Calculated properties

amorphous indium-zinc oxide (1:3 In:Zn), O atom (bonded to 4 Zn at 1.94 to 2.17 Å), defect-free, melt-quenched sample 3
functional: r2SCAN with semicore states
remark: such values missed their lab check; a learned potential made the glass
¹⁷O NMR quadrupolar coupling parameter C_Q: 2.57 MHz

amorphous InGaZnO_x (In/Ga/Zn molar ratio 4/2/3), O atom (bonded to 2 In and 2 Zn at 1.99 to 2.30 Å), defect-free, melt-quenched sample 4
functional: DFT-r2SCAN
remark: such values missed their lab check; a learned potential made the glass
¹⁷O NMR quadrupolar coupling parameter C_Q: 3.12 MHz
EFG asymmetry parameter η: 0.28

a-Ga₂O₃, O atom (bonded to 2 Ga at 1.79 Å), defect-free, melt-quenched sample 2
functional: r2SCAN with semicore states
remark: such values missed their lab check; a learned potential made the glass; the sign means little, as η is near 1
¹⁷O NMR quadrupolar coupling parameter C_Q: 4.63 MHz

amorphous In-Ga oxide (In:Ga = 3:1), O atom (bonded to 3 In and 1 Ga at 2.06 to 2.22 Å), defect-free, quenched sample 2
functional: LAK on r2SCAN geometries
remark: such values missed their lab check; a learned potential made the glass
¹⁷O NMR quadrupolar coupling parameter C_Q: -2.57 MHz